Calculated properties

pavonite (Bi3AgS5), electrons by r2SCAN + SOC (remark: The undoped crystal's own electrons and holes change the coefficient by 10 μV/K or more up to 10¹⁹ per cm³ at 600 K and up to 10¹⁹ at 900 K, and the second set's often at heavier doping and lower temperature too. Those values hang on the gap, and on giving electrons and holes the same relaxation time. r2SCAN usually makes a gap too narrow. HSE06 gives these bands a gap of 0.64 eV) => Seebeck coefficient at 600 K and a carrier concentration of 1e+18 cm⁻³ -169 uV/K, Seebeck coefficient at 600 K and a carrier concentration of 1e+19 cm⁻³ -300 uV/K, Seebeck coefficient at 600 K and a carrier concentration of 1e+20 cm⁻³ -148 uV/K, Seebeck coefficient at 600 K and a carrier concentration of 1e+21 cm⁻³ -30 uV/K
ScMg2SbO6 in R3, electrons by r2SCAN + SOC => Seebeck coefficient at 600 K and a carrier concentration of 1e+18 cm⁻³ -532 uV/K, Seebeck coefficient at 600 K and a carrier concentration of 1e+19 cm⁻³ -339 uV/K, Seebeck coefficient at 600 K and a carrier concentration of 1e+20 cm⁻³ -181 uV/K, Seebeck coefficient at 600 K and a carrier concentration of 1e+21 cm⁻³ -113 uV/K
ZnSrOTe in P6_3mc, electrons by r2SCAN + SOC => Seebeck coefficient at 600 K and a carrier concentration of 1e+18 cm⁻³ -404 uV/K, Seebeck coefficient at 600 K and a carrier concentration of 1e+19 cm⁻³ -218 uV/K, Seebeck coefficient at 600 K and a carrier concentration of 1e+20 cm⁻³ -129 uV/K, Seebeck coefficient at 600 K and a carrier concentration of 1e+21 cm⁻³ -100 uV/K
In2SnSe in I-42d, holes by r2SCAN + SOC (remark: The undoped crystal's own electrons and holes change the coefficient by 10 μV/K or more up to 10¹⁹ per cm³ at 300 K, up to 10²⁰ at 600 K and up to 10²⁰ at 900 K, and the second set's often at heavier doping and lower temperature too. Those values, of which some even have their sign reversed, hang on the gap, and on giving electrons and holes the same relaxation time. r2SCAN can close a real gap) => Seebeck coefficient at 600 K and a carrier concentration of 1e+18 cm⁻³ -56 uV/K, Seebeck coefficient at 600 K and a carrier concentration of 1e+19 cm⁻³ 16 uV/K, Seebeck coefficient at 600 K and a carrier concentration of 1e+20 cm⁻³ 205 uV/K, Seebeck coefficient at 600 K and a carrier concentration of 1e+21 cm⁻³ 118 uV/K
ScTlS2 in P6_3/mmc, holes by HSE06 + SOC => Seebeck coefficient at 600 K and a carrier concentration of 1e+18 cm⁻³ 474 uV/K, Seebeck coefficient at 600 K and a carrier concentration of 1e+19 cm⁻³ 279 uV/K, Seebeck coefficient at 600 K and a carrier concentration of 1e+20 cm⁻³ 110 uV/K
Zn2Sr3P4 in C2/m, electrons by r2SCAN + SOC (remark: The undoped crystal's own electrons and holes change the coefficient by 10 μV/K or more up to 10²⁰ per cm³ at 300 K, up to 10²⁰ at 600 K and up to 10²⁰ at 900 K, and the second set's often at heavier doping and lower temperature too. Those values hang on the overlap, and on giving electrons and holes the same relaxation time. r2SCAN can close a real gap. HSE06 gives these bands a gap of 0.26 eV) => Seebeck coefficient at 600 K and a carrier concentration of 1e+18 cm⁻³ -4 uV/K, Seebeck coefficient at 600 K and a carrier concentration of 1e+19 cm⁻³ -9 uV/K, Seebeck coefficient at 600 K and a carrier concentration of 1e+20 cm⁻³ -47 uV/K, Seebeck coefficient at 600 K and a carrier concentration of 1e+21 cm⁻³ -31 uV/K
BiMgO3 in R3, electrons by r2SCAN + SOC (remark: The undoped crystal's own electrons and holes change the coefficient by 10 μV/K or more up to 10¹⁸ per cm³ at 900 K, and the second set's often at heavier doping and lower temperature too. Those values hang on the gap, and on giving electrons and holes the same relaxation time. r2SCAN usually makes a gap too narrow. HSE06 gives these bands a gap of 1.97 eV) => Seebeck coefficient at 600 K and a carrier concentration of 1e+18 cm⁻³ -635 uV/K, Seebeck coefficient at 600 K and a carrier concentration of 1e+19 cm⁻³ -437 uV/K, Seebeck coefficient at 600 K and a carrier concentration of 1e+20 cm⁻³ -245 uV/K, Seebeck coefficient at 600 K and a carrier concentration of 1e+21 cm⁻³ -90 uV/K
beta-TeO2, electrons by HSE06 + SOC => Seebeck coefficient at 600 K and a carrier concentration of 1e+18 cm⁻³ -509 uV/K, Seebeck coefficient at 600 K and a carrier concentration of 1e+19 cm⁻³ -312 uV/K, Seebeck coefficient at 600 K and a carrier concentration of 1e+20 cm⁻³ -134 uV/K